Calculated properties

Task: estimate the DFT-LDA result for the (11-20) surface of ScAlN2 in P3m1 (5.0 Å film).
Answer: VBM depth below vacuum 4.56 eV

Q: What does GGA-PBE give for the Ge₃SSeTe(010) surface in Cm (4.0-Å-thick slab)?
A: The VBM depth below vacuum is 5.02 eV.

Task: estimate the rev-vdW-DF2 result for a sheet of PbGeO2 in Pc (1 layer).
Answer: VBM depth below vacuum 4.85 eV

Q: What does DFT-LDA give for a sheet of boron arsenide in P6₃/mmc (thickness of 2 layers)?
A: The VBM depth below vacuum is 5.19 eV.